Relaxed structures from a DFT study of interstitial H in amorphous In-W-Zn oxide (In:W:Zn = 3:1:2)

They can include metastable forms and reference structures, such as a clean host or a free molecule. Learned potentials proposed many of the starting structures, and made any amorphous part.

A periodic cell (HIn30O95W10Zn20, charge +1), relaxed in HSE06:
156
Lattice="12.6643 0 0 0 12.6643 0 0 0 12.6643" pbc="T T T"
O 4.197 3.27 0.028
O 6.815 4.265 0.001
O 5.46 9.449 0.024
O 9.178 0.685 0.062
Zn 5.123 1.141 0.341
O 10.471 10.995 0.257
In 1.919 12.038 0.313
O 3.14 1.058 0.446
In 8 2.44 0.356
W 2.357 2.885 0.397
O 2.103 4.694 0.369
O 5.429 11.858 0.433
O 8.152 10.1 0.725
W 5.01 7.793 0.813
In 8.116 5.818 0.937
O 0.727 10.351 1.022
Zn 10.48 0.089 1.292
O 9.289 3.945 1.302
W 9.77 9.204 1.326
In 1.42 8.378 1.434
O 4.412 6.136 1.492
Zn 12.65 5.401 1.623
O 3.469 8.639 1.613
O 6.284 2.088 1.732
In 5.484 4.135 1.668
O 9.014 7.644 1.686
In 6.37 10.588 1.831
O 1.695 2.596 2.019
O 11.794 3.753 2.307
O 6.081 8.287 2.28
O 11.212 9.385 2.348
O 1.349 6.55 2.427
O 2.056 11.978 2.476
O 11.77 0.116 2.605
O 7.002 5.374 2.612
O 9.189 1.868 2.685
Zn 3.082 10.325 2.891
W 10.208 3.52 2.983
O 11.41 6.439 2.958
In 0.065 10.921 2.959
O 8.954 10.092 3.068
O 7.355 12.092 3.131
O 4.038 3.926 3.191
In 3.154 5.82 3.181
O 4.888 10.545 3.335
In 2.4 1.156 3.358
H 9.265 1.23 3.419
O 1.438 9.304 3.419
In 6.317 1.195 3.638
In 6.776 6.963 3.832
O 9.597 4.914 3.86
O 4.297 0.961 4.008
Zn 0.904 7.728 4.356
W 8.593 11.174 4.41
O 10.827 2.668 4.521
O 4.836 6.219 4.523
W 10.601 6.716 4.48
O 8.956 7.369 4.469
O 9.569 12.619 4.607
In 11.763 0.719 4.693
O 6.692 2.899 4.742
O 1.063 1.518 4.828
O 12.12 11.308 4.894
O 11.714 8.095 5.003
In 5.047 4.116 5.067
O 2.094 6.407 5.056
In 5.245 9.658 5.114
O 7.018 10.91 5.354
O 6.543 8.148 5.467
O 2.273 11.465 5.59
O 9.367 10.072 5.729
Zn 4.219 0.352 5.807
O 10.973 5.636 5.909
O 6.293 0.609 6.043
Zn 1.558 4.91 6.09
Zn 3.818 6.862 6.109
O 3.548 8.865 6.183
O 3.384 4.273 6.318
In 11.507 9.973 6.254
Zn 8.106 8.706 6.506
O 4.696 11.156 6.504
In 10.91 3.399 6.631
O 11.821 1.289 6.789
O 9.323 2.08 6.812
In 7.296 2.443 6.756
In 1.23 1.766 6.914
W 2.606 10.36 6.864
O 0.359 3.77 7.037
O 6.145 4.289 6.999
O 3.257 1.378 7.063
O 0.978 9.536 7.053
W 6.579 11.716 7.192
O 8.483 7.122 7.53
O 8.236 12.226 7.476
O 11.109 8.525 7.716
O 6.898 9.963 7.741
O 4.63 6.444 7.813
O 0.469 6.235 7.888
In 10.114 0.543 8.005
In 6.774 6.096 7.996
In 10.428 6.495 7.966
O 11.19 11.367 7.974
In 4.259 4.22 8.229
O 9.952 4.513 8.176
O 2.702 11.285 8.377
O 5.684 12.492 8.555
O 7.553 2.212 8.81
O 2.209 3.832 8.843
In 0.38 8.235 8.777
In 3.559 0.768 9.007
O 1.38 0.948 8.994
W 0.783 4.825 9.043
Zn 10.43 9.884 9.042
O 4.632 2.544 9.42
Zn 8.686 3.689 9.422
O 2.389 8.299 9.381
In 0.125 11.953 9.423
O 6.469 7.584 9.62
O 11.405 0.954 9.743
O 12.174 3.829 9.744
O 7.066 4.83 9.707
In 4.352 7.461 9.664
Zn 7.06 9.446 9.655
O 11.355 7.074 9.879
O 12.313 9.914 9.926
In 7.011 0.644 9.988
O 8.988 12.585 10.036
Zn 0.264 2.047 10.209
O 4.79 9.699 10.152
O 4.339 5.259 10.269
O 9.028 9.466 10.275
O 1.341 5.791 10.451
O 4.287 12.492 10.746
O 6.767 11.189 10.843
In 5.651 3.629 10.921
Zn 7.171 6.319 10.937
Zn 10.025 1.306 11.023
Zn 9.796 7.73 10.952
O 9.334 3.098 11.226
Zn 2.427 8.878 11.222
Zn 12.463 6.68 11.482
W 4.858 10.934 11.461
O 0.469 12.005 11.507
O 6.472 1.739 11.633
Zn 3.036 5.646 11.652
O 8.988 6.145 11.704
In 8.751 11.238 11.655
O 1.19 2.407 11.83
O 3.803 7.493 11.841
Zn 10.305 4.533 11.979
In 12.197 10.108 12.019
O 3.095 10.534 12.036
O 0.797 8.224 12.112
O 10.656 8.556 12.506
O 11.796 5.393 12.622
O 6.401 6.945 12.623

A periodic cell (HIn30O95W10Zn20, charge -1), relaxed in r2SCAN:
156
Lattice="12.6643 0 0 0 12.6643 0 0 0 12.6643" pbc="T T T"
O 9.122 0.663 0.024
O 4.193 3.276 0.011
O 5.45 9.484 0.012
Zn 5.149 1.183 0.329
O 10.484 11.033 0.301
O 5.486 11.92 0.345
In 1.955 12.049 0.334
In 8.033 2.501 0.363
W 2.354 2.907 0.408
O 2.086 4.723 0.371
O 3.177 1.07 0.548
O 8.154 10.107 0.738
W 4.969 7.827 0.825
In 8.098 5.884 0.927
O 0.738 10.406 0.986
O 9.286 4.126 1.204
W 9.847 9.227 1.308
Zn 10.299 0.208 1.45
O 4.372 6.156 1.49
In 1.306 8.38 1.457
Zn 12.631 5.308 1.62
O 3.399 8.667 1.552
O 6.307 2.103 1.731
In 5.47 4.151 1.66
O 9.02 7.694 1.677
In 6.385 10.653 1.783
O 1.628 2.59 2.007
O 11.76 3.592 2.091
O 11.382 9.226 2.248
O 6.019 8.309 2.314
O 9.306 1.894 2.503
O 1.285 6.519 2.46
O 2.076 11.951 2.519
O 11.731 0.107 2.623
O 6.95 5.399 2.585
W 10.211 3.402 2.919
O 11.339 6.309 2.889
In 0.062 10.936 2.946
Zn 3.099 10.247 3.01
O 9.294 10.285 3.005
O 3.945 3.906 3.115
O 7.486 12.112 3.087
In 3.131 5.846 3.205
O 4.919 10.843 3.221
In 2.457 1.164 3.316
O 1.369 9.273 3.405
In 6.411 1.179 3.644
O 9.513 4.811 3.844
In 6.696 6.919 3.881
O 4.344 1.184 4.069
Zn 0.821 7.691 4.342
H 3.796 8.641 4.295
W 10.49 6.567 4.409
O 8.87 7.317 4.423
W 8.665 11.206 4.397
O 10.979 2.746 4.508
O 4.819 6.067 4.575
In 11.756 0.718 4.697
O 6.722 2.939 4.696
O 1.108 1.436 4.818
O 9.605 12.616 4.81
O 11.623 7.976 4.939
O 12.141 11.278 4.905
In 4.92 3.928 5.038
In 5.142 9.662 4.963
O 2.109 6.478 5.103
O 7.038 10.843 5.273
O 6.444 8.121 5.511
O 2.415 11.082 5.472
Zn 4.252 0.26 5.734
O 9.349 9.972 5.687
O 10.921 5.577 5.907
O 6.361 0.592 5.955
Zn 1.545 5.008 6.144
Zn 3.91 6.989 6.056
In 11.461 9.886 6.189
O 3.254 4.069 6.301
O 4.757 11.144 6.45
Zn 8.059 8.672 6.456
In 10.92 3.406 6.6
In 7.303 2.432 6.722
O 11.854 1.308 6.791
O 9.335 2.083 6.761
In 1.289 1.835 6.874
O 3.654 8.8 6.853
O 3.291 1.268 7.008
O 6.079 4.224 6.982
O 0.889 9.409 7.028
W 2.533 10.211 6.977
O 0.366 3.804 7.055
W 6.603 11.662 7.127
O 8.274 12.196 7.424
O 8.439 7.077 7.474
O 11.034 8.508 7.719
O 6.937 9.931 7.727
O 4.568 6.357 7.787
O 0.468 6.234 7.877
In 10.386 6.479 7.94
O 11.214 11.355 7.905
In 10.128 0.536 7.966
In 6.727 6.057 7.956
In 4.218 4.192 8.199
O 9.951 4.49 8.193
O 2.468 11.325 8.407
O 5.706 12.477 8.491
O 7.583 2.205 8.788
In 0.304 8.207 8.818
O 2.198 3.818 8.896
In 3.557 0.754 8.974
O 1.393 1.05 8.965
Zn 10.392 9.953 9.005
W 0.76 4.818 9.059
In 0.228 11.945 9.325
O 4.643 2.524 9.394
Zn 8.69 3.686 9.431
O 2.321 8.351 9.414
In 4.295 7.497 9.59
O 6.427 7.581 9.571
Zn 7.05 9.437 9.635
O 11.418 0.916 9.733
O 7.067 4.831 9.691
O 12.154 3.816 9.781
O 11.343 7.048 9.872
O 12.267 9.938 9.903
In 7.004 0.634 9.961
O 8.997 12.571 10.001
O 4.784 9.716 10.09
Zn 0.243 2.029 10.221
O 9.013 9.479 10.241
O 4.316 5.26 10.265
O 1.325 5.821 10.456
O 4.288 12.524 10.718
O 6.777 11.172 10.792
In 5.644 3.639 10.899
Zn 7.124 6.339 10.919
Zn 9.763 7.748 10.895
Zn 10.028 1.288 11.003
O 9.35 3.088 11.218
Zn 2.405 8.881 11.266
W 4.861 10.944 11.427
O 0.565 12.037 11.434
Zn 12.434 6.708 11.492
O 6.488 1.762 11.612
Zn 3.025 5.665 11.642
O 8.96 6.182 11.651
In 8.75 11.261 11.675
O 1.244 2.397 11.795
O 3.789 7.507 11.805
Zn 10.268 4.552 12.032
In 12.195 10.197 11.985
O 3.101 10.545 12.006
O 0.754 8.248 12.112
O 10.642 8.596 12.423
O 6.784 4.301 12.637
O 11.811 5.39 12.598
O 6.38 6.986 12.61

A periodic cell (HIn30O95W10Zn20, charge -1), relaxed in HSE06:
156
Lattice="12.6643 0 0 0 12.6643 0 0 0 12.6643" pbc="T T T"
O 9.119 0.676 0.028
O 4.195 3.237 0.019
O 5.436 9.486 0.006
Zn 5.144 1.194 0.319
In 8.03 2.507 0.348
O 2.112 4.67 0.343
O 10.461 11.029 0.292
O 5.469 11.923 0.327
In 1.937 12.017 0.327
W 2.354 2.865 0.414
O 3.149 1.042 0.465
O 8.137 10.133 0.734
W 4.981 7.837 0.817
In 8.102 5.88 0.94
O 0.718 10.379 0.992
O 9.277 4.114 1.21
W 9.816 9.25 1.313
Zn 10.303 0.207 1.45
In 1.332 8.363 1.443
O 4.368 6.171 1.472
O 3.403 8.66 1.54
In 5.473 4.164 1.643
Zn 12.634 5.305 1.618
O 6.313 2.117 1.722
O 9.001 7.717 1.664
In 6.383 10.691 1.766
O 1.716 2.58 2.045
O 11.765 3.581 2.102
O 6.01 8.307 2.29
O 11.309 9.276 2.282
O 1.316 6.505 2.435
O 9.333 1.895 2.507
O 2.073 11.93 2.499
O 11.738 0.084 2.628
O 6.942 5.424 2.581
W 10.225 3.392 2.924
O 11.361 6.308 2.909
In 0.061 10.916 2.95
Zn 3.108 10.22 2.987
O 9.2 10.279 3.008
O 4.016 3.954 3.144
O 7.461 12.145 3.109
In 3.161 5.863 3.198
O 4.934 10.816 3.197
In 2.44 1.105 3.352
O 1.352 9.248 3.384
In 6.388 1.207 3.633
O 9.533 4.803 3.827
In 6.706 6.963 3.853
O 4.338 1.11 4.038
Zn 0.822 7.666 4.332
H 3.776 8.692 4.315
W 10.498 6.562 4.412
O 8.884 7.292 4.407
W 8.641 11.223 4.4
O 10.976 2.737 4.512
O 4.841 6.134 4.573
In 11.75 0.704 4.689
O 6.729 2.93 4.713
O 1.096 1.406 4.832
O 9.607 12.609 4.791
O 12.134 11.265 4.902
In 5.006 4.026 5.04
O 11.619 7.96 4.951
In 5.136 9.703 4.968
O 2.116 6.447 5.086
O 7.035 10.897 5.293
O 6.475 8.195 5.445
O 2.405 11.072 5.49
O 9.343 9.993 5.675
Zn 4.278 0.306 5.767
O 10.902 5.571 5.901
O 6.346 0.623 5.997
Zn 1.604 4.929 6.096
Zn 3.899 7 6.068
In 11.447 9.888 6.19
O 3.344 4.096 6.288
Zn 8.053 8.687 6.461
O 4.768 11.161 6.461
In 10.924 3.406 6.602
In 7.318 2.433 6.731
O 11.841 1.294 6.781
O 9.345 2.094 6.807
In 1.248 1.787 6.891
O 3.641 8.812 6.86
O 3.245 1.256 7.024
O 0.38 3.783 7.023
O 6.127 4.251 6.987
O 0.882 9.393 7.024
W 2.511 10.204 6.982
W 6.604 11.681 7.143
O 8.267 12.217 7.426
O 8.439 7.085 7.476
O 11.035 8.508 7.712
O 6.945 9.959 7.736
O 4.599 6.37 7.793
O 0.422 6.225 7.888
In 10.387 6.486 7.937
O 11.22 11.351 7.918
In 10.141 0.524 7.968
In 6.746 6.064 7.987
In 4.251 4.207 8.194
O 9.971 4.504 8.191
O 2.42 11.309 8.404
O 5.715 12.486 8.502
O 7.559 2.221 8.791
O 2.217 3.858 8.835
In 0.301 8.205 8.815
In 3.543 0.782 8.984
O 1.386 1.037 8.988
W 0.768 4.816 9.034
Zn 10.404 9.935 9.014
In 0.222 11.931 9.35
O 4.628 2.54 9.391
Zn 8.698 3.686 9.424
O 2.315 8.316 9.411
In 4.301 7.488 9.597
O 6.427 7.581 9.587
Zn 7.056 9.438 9.642
O 11.414 0.897 9.736
O 12.185 3.794 9.739
O 7.073 4.832 9.699
O 11.331 7.067 9.872
O 12.272 9.925 9.915
In 7.011 0.645 9.957
O 8.982 12.574 10.012
O 4.778 9.715 10.098
Zn 0.239 2.014 10.245
O 4.333 5.252 10.258
O 9.016 9.487 10.255
O 1.321 5.791 10.44
O 4.274 12.498 10.685
O 6.766 11.176 10.801
In 5.646 3.635 10.893
Zn 7.12 6.328 10.935
Zn 9.77 7.755 10.926
Zn 10.022 1.288 11.005
O 9.357 3.092 11.215
Zn 2.408 8.871 11.258
W 4.853 10.946 11.413
O 0.54 12.004 11.448
Zn 12.442 6.695 11.477
O 6.491 1.77 11.598
Zn 3.036 5.659 11.636
O 8.951 6.191 11.677
In 8.739 11.267 11.669
O 3.795 7.501 11.792
O 1.171 2.371 11.868
In 12.179 10.174 11.997
O 3.103 10.547 12
Zn 10.26 4.559 12.051
O 0.76 8.237 12.115
O 10.641 8.605 12.454
O 6.778 4.305 12.632
O 11.817 5.39 12.597
O 6.373 6.99 12.618

A periodic cell (HIn30O95W10Zn20, charge -1), relaxed in r2SCAN:
156
Lattice="12.6643 0 0 0 12.6643 0 0 0 12.6643" pbc="T T T"
O 5.436 9.428 0.006
O 2.159 4.666 0.172
Zn 5.158 1.143 0.334
W 2.397 2.879 0.329
O 10.478 11.002 0.332
In 8.094 2.478 0.362
O 5.303 11.851 0.356
In 1.966 11.987 0.378
O 3.171 1.031 0.653
W 4.996 7.744 0.8
O 8.105 10.138 0.769
In 8.139 5.874 0.945
O 0.729 10.303 1.077
O 9.353 4.148 1.174
O 4.451 6.024 1.425
W 9.735 9.296 1.395
Zn 10.246 0.177 1.476
O 3.445 8.432 1.543
In 5.505 4.112 1.637
Zn 12.599 5.295 1.587
In 1.372 8.314 1.556
O 6.321 2.104 1.699
O 8.905 7.763 1.778
In 6.212 10.546 1.808
O 1.643 2.718 1.947
O 11.802 3.592 2.141
O 9.312 1.907 2.339
O 1.371 6.367 2.252
O 6.079 8.246 2.276
O 11.139 9.38 2.506
O 1.936 12.065 2.544
O 7.002 5.326 2.606
H 6.686 12.106 2.585
O 11.632 0.056 2.707
O 11.38 6.398 2.84
W 10.238 3.37 2.91
In 12.646 10.898 2.957
In 3.127 5.801 3.123
O 9.052 10.704 3.098
In 2.484 1.312 3.24
O 3.986 3.846 3.163
O 4.741 10.361 3.385
Zn 2.896 10.592 3.376
O 1.434 9.252 3.479
In 6.364 1.171 3.572
O 9.6 4.81 3.796
In 6.804 6.911 3.829
O 4.332 0.83 3.931
O 8.137 0.385 4.281
W 10.59 6.606 4.398
O 8.942 7.279 4.434
O 10.919 2.632 4.496
O 4.809 6.184 4.459
In 11.897 0.679 4.734
O 6.638 2.886 4.733
W 8.78 11.429 4.708
O 1.189 1.549 4.815
Zn 0.954 8.038 4.878
In 5.012 4.086 5.041
O 2.081 6.491 5.047
O 11.646 8.014 4.999
O 12.485 11.232 4.976
In 5.347 9.579 5.141
O 7.039 10.915 5.312
O 2.426 11.273 5.386
O 6.556 8.002 5.548
O 10.19 12.237 5.503
Zn 4.197 0.291 5.739
O 9.34 9.894 5.827
O 11.019 5.547 5.856
Zn 1.511 5.015 6.064
Zn 3.845 6.77 6.084
O 6.164 0.601 6.156
In 11.42 10.004 6.191
O 3.35 4.326 6.307
O 3.68 8.755 6.274
Zn 8.125 8.634 6.54
O 4.669 11.09 6.546
In 10.935 3.392 6.568
In 7.299 2.402 6.715
O 1.087 9.227 6.737
O 11.927 1.357 6.816
O 9.341 2.082 6.821
W 2.639 10.236 6.779
In 1.317 1.835 6.91
O 3.323 1.348 7.028
O 0.411 3.811 7.029
O 6.148 4.286 6.978
W 6.539 11.686 7.202
O 8.22 12.202 7.44
O 8.559 7.069 7.541
O 11.183 8.53 7.719
O 6.874 9.915 7.741
In 10.203 0.455 7.848
O 0.447 6.228 7.846
O 4.663 6.445 7.798
In 10.52 6.477 7.94
In 6.819 6.082 7.972
O 11.314 11.313 7.979
In 4.289 4.245 8.217
O 10.04 4.489 8.175
O 2.381 11.18 8.277
O 5.672 12.423 8.626
O 7.531 2.232 8.796
O 2.251 3.784 8.841
In 0.4 8.213 8.772
In 3.607 0.828 9.003
O 1.451 0.979 8.986
W 0.809 4.79 8.998
Zn 10.485 9.885 9.058
O 4.693 2.555 9.394
Zn 8.758 3.654 9.375
O 2.395 8.322 9.358
In 0.272 11.902 9.408
In 4.407 7.516 9.617
O 6.536 7.597 9.592
O 11.457 0.875 9.707
O 7.166 4.836 9.686
Zn 7.109 9.461 9.658
O 12.221 3.803 9.755
O 11.397 7.079 9.898
In 7.078 0.622 9.971
O 12.356 9.881 9.959
O 9.028 12.512 9.971
O 4.773 9.682 10.074
Zn 0.253 2.007 10.188
O 4.428 5.244 10.215
O 9.081 9.475 10.291
O 1.395 5.825 10.362
O 4.161 12.469 10.728
O 6.754 11.155 10.845
In 5.758 3.614 10.883
Zn 7.233 6.333 10.915
Zn 10.058 1.243 10.96
Zn 9.855 7.754 10.975
O 9.384 3.045 11.18
Zn 2.389 8.789 11.25
W 4.805 10.914 11.417
Zn 3.099 5.644 11.534
Zn 12.519 6.643 11.477
O 0.543 11.967 11.525
O 6.514 1.704 11.623
O 1.317 2.279 11.728
O 9.041 6.181 11.692
O 3.844 7.465 11.75
In 8.752 11.255 11.691
Zn 10.288 4.523 12.005
O 3.062 10.452 12.021
In 12.2 10.103 12.056
O 0.778 8.189 12.167
O 11.902 5.264 12.513
O 9.132 0.613 12.641
O 4.251 3.181 12.638
O 6.851 4.258 12.627
O 6.439 6.923 12.584
O 10.628 8.558 12.615

A periodic cell (HIn30O95W10Zn20, charge -1), relaxed in HSE06:
156
Lattice="12.6643 0 0 0 12.6643 0 0 0 12.6643" pbc="T T T"
O 5.428 9.431 0.005
O 2.181 4.613 0.177
Zn 5.164 1.151 0.318
W 2.392 2.832 0.345
O 10.467 11 0.322
O 5.29 11.853 0.327
In 8.096 2.489 0.355
In 1.952 11.963 0.356
O 3.152 1.004 0.522
W 4.994 7.754 0.798
O 8.107 10.149 0.775
In 8.139 5.874 0.953
O 0.717 10.297 1.077
O 9.342 4.141 1.186
O 4.45 6.047 1.424
W 9.73 9.305 1.387
Zn 10.255 0.179 1.481
In 1.38 8.309 1.54
O 3.444 8.44 1.528
In 5.502 4.129 1.624
Zn 12.615 5.3 1.588
O 6.329 2.117 1.694
O 8.912 7.776 1.76
In 6.194 10.562 1.786
O 1.723 2.673 1.99
O 11.813 3.586 2.143
O 1.401 6.372 2.243
O 6.068 8.256 2.259
O 9.345 1.916 2.358
O 11.12 9.394 2.494
O 1.959 12.049 2.513
O 6.994 5.352 2.598
H 6.67 12.104 2.561
O 11.65 0.046 2.711
W 10.26 3.371 2.915
O 11.397 6.386 2.868
In 12.643 10.885 2.956
In 3.149 5.816 3.128
O 9.044 10.692 3.109
O 4.038 3.899 3.174
In 2.454 1.245 3.302
Zn 2.895 10.549 3.345
O 4.745 10.361 3.376
O 1.418 9.238 3.462
In 6.35 1.211 3.564
O 9.614 4.802 3.792
In 6.797 6.942 3.807
O 4.332 0.866 3.952
O 8.093 0.353 4.227
W 10.588 6.598 4.403
O 8.947 7.26 4.417
O 10.936 2.644 4.499
O 4.829 6.207 4.466
In 11.877 0.672 4.734
W 8.768 11.434 4.696
O 1.165 1.514 4.843
O 6.641 2.886 4.758
Zn 0.955 8.019 4.873
In 5.053 4.127 5.041
O 2.098 6.475 5.044
O 11.637 8.001 5.001
O 12.446 11.219 4.968
In 5.348 9.626 5.141
O 7.045 10.934 5.339
O 2.423 11.259 5.367
O 6.564 8.057 5.494
O 10.156 12.268 5.474
Zn 4.234 0.317 5.768
O 9.339 9.913 5.821
O 10.998 5.55 5.862
Zn 1.562 4.971 6.049
Zn 3.866 6.794 6.086
O 6.186 0.614 6.188
In 11.408 9.992 6.189
O 3.4 4.322 6.305
O 3.696 8.777 6.265
Zn 8.117 8.639 6.523
In 10.938 3.398 6.574
O 4.67 11.111 6.554
In 7.31 2.414 6.729
O 1.108 9.207 6.716
O 11.915 1.356 6.814
O 9.348 2.094 6.842
W 2.635 10.237 6.757
In 1.291 1.813 6.93
O 3.285 1.324 7.044
O 0.422 3.801 7.016
O 6.171 4.301 6.989
W 6.557 11.696 7.219
O 8.551 7.074 7.538
O 8.226 12.205 7.464
O 11.196 8.526 7.713
O 6.872 9.933 7.75
In 10.212 0.461 7.844
O 4.681 6.452 7.806
O 0.439 6.219 7.863
In 10.509 6.483 7.942
In 6.83 6.079 8.002
O 11.306 11.315 7.972
In 4.309 4.259 8.216
O 10.046 4.5 8.175
O 2.34 11.155 8.247
O 5.694 12.432 8.63
O 7.536 2.234 8.798
O 2.263 3.81 8.813
In 0.401 8.213 8.766
In 3.6 0.857 9.011
O 1.446 0.967 9.007
W 0.816 4.788 8.99
Zn 10.49 9.877 9.059
O 4.686 2.569 9.392
Zn 8.763 3.656 9.385
O 2.384 8.288 9.364
In 0.253 11.897 9.414
In 4.405 7.505 9.625
O 6.53 7.587 9.604
O 11.446 0.862 9.706
O 12.239 3.785 9.723
O 7.161 4.829 9.698
Zn 7.115 9.45 9.664
O 11.383 7.089 9.889
In 7.084 0.634 9.97
O 12.355 9.878 9.956
O 9.009 12.51 10.005
O 4.764 9.666 10.085
Zn 0.248 1.992 10.21
O 4.431 5.237 10.216
O 9.081 9.479 10.294
O 1.385 5.793 10.368
O 4.162 12.435 10.677
In 5.748 3.613 10.888
Zn 7.216 6.319 10.935
O 6.743 11.144 10.852
Zn 10.051 1.239 10.97
Zn 9.85 7.756 10.988
O 9.396 3.049 11.189
Zn 2.396 8.786 11.246
W 4.806 10.912 11.398
Zn 3.101 5.632 11.549
Zn 12.518 6.648 11.463
O 0.524 11.946 11.521
O 6.522 1.717 11.61
O 9.025 6.188 11.711
O 3.846 7.457 11.748
In 8.738 11.257 11.7
O 1.223 2.282 11.809
Zn 10.285 4.535 12.029
O 3.068 10.459 12.011
In 12.193 10.096 12.056
O 0.778 8.197 12.167
O 11.893 5.296 12.526
O 6.844 4.26 12.626
O 6.425 6.928 12.598
O 10.627 8.573 12.617
O 9.126 0.625 12.659
O 4.249 3.159 12.65

A periodic cell (HIn30O95W10Zn20, charge -1), relaxed in r2SCAN:
156
Lattice="12.6643 0 0 0 12.6643 0 0 0 12.6643" pbc="T T T"
O 4.226 3.201 0.037
O 6.819 4.275 0.042
O 5.413 9.43 0.044
O 9.133 0.606 0.176
O 10.557 10.976 0.233
Zn 5.195 1.135 0.308
O 2.086 4.552 0.262
O 3.221 0.992 0.428
O 5.466 11.854 0.39
In 1.977 11.989 0.364
In 8.049 2.457 0.455
W 2.374 2.768 0.487
W 4.866 7.725 0.796
O 8.197 10.042 0.777
In 8.066 5.915 0.962
O 0.755 10.352 1.063
O 9.284 4.141 1.27
W 9.906 9.195 1.327
O 4.289 6.026 1.371
O 3.278 8.557 1.537
Zn 10.363 12.652 1.494
Zn 12.622 5.206 1.625
In 1.112 8.277 1.617
O 6.278 2.079 1.713
In 5.477 4.141 1.719
O 9.04 7.699 1.762
In 6.333 10.484 1.813
O 1.806 2.53 2.158
O 11.737 3.553 2.183
O 1.343 6.345 2.275
O 5.815 8.116 2.304
O 11.468 9.087 2.259
O 2.077 11.944 2.532
O 11.816 0.167 2.647
O 6.951 5.459 2.637
O 9.154 1.948 2.66
O 9.76 10.765 2.758
Zn 3.034 10.182 2.864
W 10.143 3.459 2.957
O 11.4 6.315 2.951
In 0.04 10.936 2.987
O 7.338 12.12 3.043
O 3.994 3.955 3.205
In 3.103 5.866 3.196
O 4.817 10.534 3.299
O 1.395 9.284 3.518
O 7.571 9.572 3.47
In 2.36 1.044 3.564
In 6.358 1.204 3.638
H 9.151 0.79 3.939
O 9.545 4.853 3.921
In 6.798 7.06 3.892
O 4.318 0.994 4.104
W 8.533 10.95 4.096
O 4.807 6.259 4.512
W 10.602 6.668 4.471
O 8.942 7.331 4.504
O 9.357 0.084 4.601
O 10.853 2.701 4.567
O 6.676 3.017 4.561
In 11.604 0.722 4.739
O 12.039 11.336 4.921
O 0.945 1.471 4.974
Zn 1.046 8.127 5.025
O 11.649 8.094 5.007
In 5.014 4.142 5.058
O 2.07 6.491 5.111
In 5.306 9.732 5.106
O 6.92 11.079 5.396
O 2.084 11.506 5.452
O 9.322 10.072 5.559
O 6.469 8.118 5.651
Zn 4.42 0.516 5.936
O 11.014 5.641 5.949
O 3.515 8.907 5.985
O 6.409 0.782 6.076
Zn 1.544 4.989 6.137
Zn 3.863 6.953 6.092
O 3.354 4.244 6.336
In 11.434 10.001 6.267
In 7.761 2.808 6.443
Zn 8.099 8.757 6.526
In 10.758 3.485 6.587
O 4.473 11.192 6.588
O 1.055 9.285 6.75
W 2.634 10.48 6.715
O 11.525 1.435 6.912
In 1.154 1.817 7.013
O 6.201 4.334 6.956
O 3.222 1.356 7.1
O 0.348 3.804 7.076
W 6.851 11.854 7.122
O 8.519 12.271 7.359
O 8.536 7.173 7.535
O 11.117 8.576 7.732
O 4.621 6.471 7.804
O 7.019 10.08 7.762
O 0.494 6.233 7.887
In 6.817 6.123 7.964
In 10.478 6.533 7.975
O 11.264 11.401 8.014
In 4.311 4.267 8.218
In 10.149 0.599 8.323
O 10.023 4.546 8.275
O 2.174 11.223 8.293
O 5.856 12.58 8.501
O 8.375 1.984 8.627
In 0.449 8.26 8.696
O 2.268 3.811 8.89
In 3.628 0.902 9.048
W 0.802 4.785 9.042
O 1.417 1.07 9.054
Zn 10.482 9.933 9.107
O 4.856 2.571 9.358
O 2.393 8.33 9.422
In 0.315 11.893 9.395
Zn 8.802 3.704 9.533
O 6.501 7.569 9.591
Zn 7.076 9.46 9.629
O 7.124 4.761 9.691
In 4.355 7.497 9.657
O 12.234 3.77 9.809
In 7.173 0.745 9.921
O 11.371 7.082 9.876
O 12.362 9.87 9.911
O 11.495 0.863 9.966
O 4.836 9.674 10.102
O 9.067 12.497 10.141
O 4.36 5.248 10.269
O 9.042 9.444 10.263
Zn 0.289 2.02 10.372
O 1.354 5.802 10.433
O 4.29 12.472 10.671
O 6.786 11.162 10.83
Zn 7.158 6.301 10.927
Zn 9.777 7.708 10.898
In 5.654 3.669 11.003
Zn 10.109 1.211 11.24
O 9.384 3.026 11.328
Zn 2.368 8.832 11.31
W 4.887 10.917 11.435
Zn 12.462 6.672 11.465
O 0.623 11.933 11.472
O 6.559 1.758 11.584
Zn 3.02 5.599 11.647
O 8.969 6.159 11.698
In 8.732 11.177 11.734
O 3.747 7.453 11.766
In 12.267 10.111 12.001
O 3.118 10.505 11.991
O 1.092 2.195 12.058
Zn 10.269 4.533 12.094
O 0.742 8.2 12.181
O 10.644 8.537 12.458
O 11.822 5.37 12.598
O 6.343 6.944 12.591
